DFT results

Task: estimate the optB88-vdW//rev-vdW-DF2 result for the reaction cyclo[CH(O)CHCHCHCH]* → (Cp)* + O* on Ir(111) (remark: not checked against measurements).
Answer: Δ_rE for separately adsorbed species -0.40 eV

Q: What does optB88-vdW//r2SCAN+rVV10 give for the reaction Mo(PhEt)2 → C16H19Mo* + H* (by C-H scission, on the surface's metal atoms; Mo(PhEt)2 = bis(ethylbenzene)molybdenum) at a full inhibitor layer of acetylacetone (enol) (bound by Hacac → C5H7O2* + ½ H2; 3.4 per nm²), less one molecule per cell, on clean (100)-oriented TiN surface (simulation cell cross-section 1.78 nm²) (remark: not checked against measurements; a product has no bond to the surface, and might desorb; its electronic state is in doubt)?
A: The reaction energy before product desorption, relative to the separated reactants is 0.63 eV.